amorphous In-Ga oxide (In:Ga = 1:5), Ga atom (bonded to 4 O; 3.81 Å from the defect) at interstitial H (charge -1; as a hydroxyl; nearest metals Ga at 2.2 Å, Ga at 2.3 Å, Ga at 2.3 Å, Ga at 2.6 Å and Ga at 2.7 Å) by HSE06 on r2SCAN geometries (remark: such values missed their lab check; a learned potential made the glass; metals trap two of the electrons, and in HSE06 such forms are almost never as stable as charge +1; includes a lasting rearrangement of the glass) -> quadrupole interaction constant C_Q of the ⁷¹Ga nucleus 13.8 MHz
amorphous-phase GeSe, reaction Ge-Ge + HF → Ge-F + H-Ge of one molecule with one Ge-Ge bond, breaking one 2.59 Å bond picked to give a low-energy transition state, where the target Ge bonds to 2 Se and 1 Ge and the outgoing Ge to 3 Se and 1 Ge, making angles of 107°, 116° and 122° with the bond being broken by r2SCAN+rVV10 (remark: a learned potential made the glass) -> ΔZPE of the pre-reaction complex (vs. free molecule + bare glass) 0.05 eV, zero-point energy (ZPE) contribution to the transition state energy, referenced to the isolated molecule and the empty glass 0.01 eV, ZPE-corrected minus uncorrected reaction energy (both measured from the free gas and the empty glass) 0.00 eV
β-Si3N4(10-10) with NH2 and NH coverages of 4.5 and 4.5 nm⁻², band of the wag of NH2 bonded to Si (mixed with the bend of NH bonded to Hf and Si; motion of the slab's own bonds; the lower in wavenumber of 2 such; one mode per cell) at the reacting site after the step N-H* + HfCl4 → N-HfCl3* + HCl, cell area 1.3 nm² by r2SCAN+rVV10 (remark: such values missed their lab check in r2SCAN+rVV10; the product may have lower forms) -> vibrational frequency in the harmonic approximation 729 cm⁻¹
one iron atom adsorbed on a 1T-phase ZrS2 monolayer by transition-state theory on PBEsol with r2SCAN+rVV10's prefactor (remark: the same calculation in r2SCAN+rVV10 missed its lab check on barriers) -> k_hop per path along the easiest direction (T = 25 °C) 9.4e-13 s⁻¹, k_hop per path along the easiest direction (T = 100 °C) 9.1e-08 s⁻¹, k_hop per path along the easiest direction (T = 250 °C) 0.043 s⁻¹, k_hop per path along the easiest direction (T = 400 °C) 61 s⁻¹
wurtzite ZnO, Ag_Zn–Sn_Zn pair, charge +2, spin 1/2, about C1 symmetry, nucleus: Zn with 4 O at 1.96 to 1.98 Å, 3.47 Å from the atom with the most spin by DFT-HSE06 (remark: the isotropic part lacks core polarization) -> isotropic part of the zinc-67 hyperfine coupling -5.86 MHz, ⁶⁷Zn anisotropic hyperfine constant b (A∥ = a + 2b) -0.85 MHz
NiSi [#62], free-standing 1.11 nm thick (001) film, 16 atomic layers thick, terminated on each side by Si 0.59 Å above the next Ni plane before relaxation, ordered top-side Cl adsorption at 5.9×10¹⁴ atoms/cm², [100] transport at 300 K by DFT-r2SCAN (remark: not checked against measurements) -> ballistic electrical conductance per unit width with a rigid -0.2 eV shift of the Fermi level 5.50 G₀/nm, ballistic electrical conductance per unit width with a rigid -0.1 eV shift of the Fermi level 5.93 G₀/nm, ballistic electrical conductance per unit width with a rigid +0.1 eV shift of the Fermi level 6.77 G₀/nm, ballistic electrical conductance per unit width with a rigid +0.2 eV shift of the Fermi level 7.02 G₀/nm
Bi2Te3 [#166], cleavage on the (0001) plane, tetradymite structure, cleaved between atomic planes 2.97 Å apart, Te-terminated on both sides by rev-vdW-DF2 on rescaled r2SCAN+rVV10 geometries (remark: not checked against measurements) -> relaxed W_sep (1×1 cell, total for the two surfaces) 0.294 J/m^2, rigid W_sep (both faces together, unrelaxed) 0.293 J/m^2, peak traction for rigid separation, estimated at the r2SCAN+rVV10 peak opening 1.21 GPa
lone Co adatom at a square-microfaceted A step on Rh(111) by r2SCAN+rVV10 (remark: the slab's magnetism may be an artefact) -> energy change for attachment to the step from the lower terrace, relative to the terrace site -1.013 eV